trigonal ordered TaW0.5Mo0.5P2 (P3m1, trigonal) by SCAN (remark: doubtful: it includes the strain energy of another functional's geometry) -> enthalpy of formation -0.65 eV atom⁻¹
triclinic Pb2ZnBeSb3P (P1, triclinic) by PET-OMat-S (machine-learned potential) -> enthalpy of formation 0.07 eV atom⁻¹
tetragonal ZnSr3 (P4/mmm, tetragonal) by PET-OMAD-S (machine-learned potential) -> enthalpy of formation -0.07 eV atom⁻¹
orthorhombic Al2In3NAs4 (Imm2, orthorhombic) by HSE06 (remark: doubtful: it includes the strain energy of another functional's geometry) -> enthalpy of formation -0.42 eV atom⁻¹